At the r2SCAN + spin-orbit coupling level, Cs₂KTaPo₄ (I4̄2m) shows an E_g (r2SCAN+SOC) of 0.97 eV.

At the r2SCAN + spin-orbit coupling level, Al₃H₇S (P3m1) shows an E_g (r2SCAN+SOC) of 4.20 eV.

According to r2SCAN + spin-orbit coupling, C10H16N2O8 (P-1) has an E_g (r2SCAN+SOC) of 3.28 eV.

At the r2SCAN + spin-orbit coupling level, CsSbF₄ (Pbam) shows an E_g (r2SCAN+SOC) of 5.04 eV.

At the r2SCAN + spin-orbit coupling level, InSbS₄ (Imma) shows an E_g (r2SCAN+SOC) of 0.30 eV.

According to r2SCAN + spin-orbit coupling, Mg₂ZnBN₃ (P6₃/mmc) has an E_g (r2SCAN+SOC) of 1.23 eV.

At the r2SCAN + spin-orbit coupling level, MgAl₂Br₈ (C2/c) shows an E_g (r2SCAN+SOC) of 4.60 eV.

According to r2SCAN + spin-orbit coupling, HgZn₃S₄ (Pmn2₁) has an E_g (r2SCAN+SOC) of 1.75 eV.

At the r2SCAN + spin-orbit coupling level, Sr2ScF7 (P21/c) shows an E_g (r2SCAN+SOC) of 7.17 eV.

At the r2SCAN + spin-orbit coupling level, TlCaBr₃ (Cmcm) shows an E_g (r2SCAN+SOC) of 3.84 eV.

At the r2SCAN + spin-orbit coupling level, Ca₂HfO₄ (Pbam) shows an E_g (r2SCAN+SOC) of 4.36 eV.

At the r2SCAN + spin-orbit coupling level, C₁₄H₁₂ClNO (Pc) shows an E_g (r2SCAN+SOC) of 2.62 eV.

At the r2SCAN + spin-orbit coupling level, Zr₂TiPd₄Sb₄ (I4̄2m) shows an E_g (r2SCAN+SOC) of 0.65 eV.

At the r2SCAN + spin-orbit coupling level, Cs₂NbO₄H (Cmc2₁) shows an E_g (r2SCAN+SOC) of 4.45 eV.

According to r2SCAN + spin-orbit coupling, PbGe(PO₄)₂ (C2/m) has an E_g (r2SCAN+SOC) of 4.39 eV.

According to r2SCAN + spin-orbit coupling, Cs2GaBr5 (I4mm) has an E_g (r2SCAN+SOC) of 2.74 eV.

At the r2SCAN + spin-orbit coupling level, Rb₂Ag₂SrCl₆ (C2/m) shows an E_g (r2SCAN+SOC) of 3.45 eV.

According to r2SCAN + spin-orbit coupling, CsRbAsH (Cm) has an E_g (r2SCAN+SOC) of 1.46 eV.

According to r2SCAN + spin-orbit coupling, BaSrS₂ (P4/nmm) has an E_g (r2SCAN+SOC) of 2.58 eV.

According to r2SCAN + spin-orbit coupling, Ba4Te3Br2 (C2/m) has an E_g (r2SCAN+SOC) of 2.27 eV.

At the r2SCAN + spin-orbit coupling level, LiAuP₂ (Cc) shows an E_g (r2SCAN+SOC) of 0.40 eV.

According to r2SCAN + spin-orbit coupling, LiAg2GaF6 (P21/c) has an E_g (r2SCAN+SOC) of 2.49 eV.

At the r2SCAN + spin-orbit coupling level, Ba3SrSn2O6 (P-3m1) shows an E_g (r2SCAN+SOC) of 2.28 eV.

According to r2SCAN + spin-orbit coupling, SrYScTe₄ (P2/m) has an E_g (r2SCAN+SOC) of 0.39 eV.

Experimentally, Hg7InS6Cl5 (triclinic) has a band gap of 2.54 eV. According to r2SCAN + spin-orbit coupling, Hg7InS6Cl5 (P-1) has an E_g (r2SCAN+SOC) of 1.90 eV.

According to r2SCAN + spin-orbit coupling, CaSb₄Te₇ (P3̄m1) has an E_g (r2SCAN+SOC) of 0.00 eV.

As measured, SiO2 (phase not stated) has a band gap of 9.0 eV (300 K). At the r2SCAN + spin-orbit coupling level, SiO₂ (I4/mcm) shows an E_g (r2SCAN+SOC) of 6.24 eV.

According to r2SCAN + spin-orbit coupling, Ca₃B₂N₄ (C2/m) has an E_g (r2SCAN+SOC) of 3.10 eV.

At the r2SCAN + spin-orbit coupling level, PbCdI₄ (C2/m) shows an E_g (r2SCAN+SOC) of 2.23 eV.

At the r2SCAN + spin-orbit coupling level, Pb₅S₂Br₆ (C2/m) shows an E_g (r2SCAN+SOC) of 1.75 eV.

According to r2SCAN + spin-orbit coupling, NaYCr₂O₈ (I4̄m2) has an E_g (r2SCAN+SOC) of 2.44 eV.

According to r2SCAN + spin-orbit coupling, YIn(BO₃)₂ (R3̄) has an E_g (r2SCAN+SOC) of 4.69 eV.